Computed values

r2SCAN+rVV10 gives Al/Ru(101̄0) (single adatom) (remark: this method missed its lab check on barriers; the slab's magnetism may be an artefact) a hopping diffusion barrier in the easiest direction of 0.380 eV and a hopping diffusion barrier in the second easiest direction of 1.139 eV.
r2SCAN+rVV10 gives a single Co atom adsorbed on a pseudomorphic Ag bilayer on Pt(111) (remark: not checked against measurements; the slab's magnetism may be an artefact; the added element's arrangement is assumed) a hopping diffusion barrier in the easiest direction of 0.038 eV.
r2SCAN+rVV10 predicts that a single Au adatom on Ir(111) under 3% of biaxial tension (remark: not checked against measurements; the program warned about an electronic state) has a hopping diffusion barrier in the easiest direction of 0.193 eV.
HSE06//r2SCAN+rVV10 predicts that a single Zn atom adsorbed on Si(111) with a monolayer of F (one atop each top-layer Si atom) (remark: the same calculation in r2SCAN+rVV10 missed its lab check on barriers; an idealized termination) has a hopping diffusion barrier in the easiest direction of 0.006 eV.